Simulation summary

| crystal | space group | system | functional | remark | result |
|---|---|---|---|---|---|
| Al1 Nb1 Ru1 | #38 | - | SCAN | - | electronic density of states near the Fermi level (within about 0.4 eV) 0.823 states/eV per atom |
| Cu2 Ge1 Hg1 Se3 Te1 | #8 | - | BEEF-vdW | - | electronic density of states near the Fermi level (within about 0.4 eV) 0.152 states/eV per atom |
| Np1 Si1 | #11 | (100) in-plane biaxial strain of +4.5%, no out-of-plane cell relaxation | PBEsol+SOC | - | electronic density of states near the Fermi level (within about 0.4 eV) 2.254 states/eV per atom; highest spin magnetic moment among all atomic sites 3.153 μ_B; maximum absolute m_orb over all atomic sites 2.124 μ_B |
| Al1 Ir6 Zn5 | #71 | -2% uniaxial strain parallel to [100] | hybrid DFT (HSE06) | - | electronic density of states near the Fermi level (within about 0.4 eV) 0.368 states/eV per atom; energy difference ΔE with respect to the unstrained lattice 5.320 meV/atom; σ (uniaxial, tension positive) -6.081 GPa |
| Fe3 Pd1 Pt2 | #123 | spin spiral, turn angle 120° | DFT (LDA) | - | electronic density of states near the Fermi level (within about 0.4 eV) 1.410 states/eV per atom; highest spin magnetic moment among all atomic sites 2.700 μ_B; ΔE vs. the FM-start solution 168.2 meV per Fe atom |
| UPdSb2 | P4/nmm | +1% biaxial strain in the (001) plane | DFT (r2SCAN) | - | electronic density of states near the Fermi level (within about 0.4 eV) 0.682 states/eV per atom; highest spin magnetic moment among all atomic sites 2.295 μ_B |
| Ge5 Mn12 | #155 | - | DFT (r2SCAN) | - | electronic density of states near the Fermi level (within about 0.4 eV) 0.793 states/eV per atom; spin polarization near the Fermi level 3.30 %; highest spin magnetic moment among all atomic sites 2.796 μ_B |
| MnRuCoGa | R3m | on the lattice of MnRuIrGa | DFT (r2SCAN) | doubtful | electronic density of states near the Fermi level (within about 0.4 eV) 0.637 states/eV per atom; highest spin magnetic moment among all atomic sites 3.532 μ_B |
| Mo1 Nb1 Pt2 Si6 W1 | #1 | - | HSEsol | doubtful: the average over energy may be far from the value at the Fermi level itself, and can even change the other way | electronic density of states near the Fermi level (within about 0.4 eV) 0.351 states/eV per atom |
| CrGa | Pm-3m | +0.8% uniaxial strain along [111] | AM05 | - | electronic density of states near the Fermi level (within about 0.4 eV) 0.955 states/eV per atom; highest spin magnetic moment among all atomic sites 2.847 μ_B |
| As2 Sb1 Sn4 | #5 | - | DFT (r2SCAN) | - | electronic density of states near the Fermi level (within about 0.4 eV) 0.405 states/eV per atom |
| ordered Ba0.5Ca0.5Cu4P2 | #12 | biaxially strained by +0.75% in the (100) plane | DFT (PBEsol) | - | electronic density of states near the Fermi level (within about 0.4 eV) 0.351 states/eV per atom; energy difference ΔE with respect to the unstrained lattice 0.729 meV/atom; mean in-plane normal stress in the tension-positive convention 1.158 GPa |
| Y4CoPtPd | P2/m | - | DFT (LDA) | - | electronic density of states near the Fermi level (within about 0.4 eV) 0.741 states/eV per atom |
| La6CuAuAl6Si4 | P-62m | +4.5% biaxial strain in the (0001) plane, other dimensions held | optPBE-vdW | - | electronic density of states near the Fermi level (within about 0.4 eV) 0.500 states/eV per atom |
| Ta11 W1 | #65 | biaxially strained by +4.5% in the (001) plane | BEEF-vdW | - | electronic density of states near the Fermi level (within about 0.4 eV) 1.274 states/eV per atom |
| Nb1 S8 W2 | #164 | - | rev-vdW-DF2 | - | electronic density of states near the Fermi level (within about 0.4 eV) 0.369 states/eV per atom |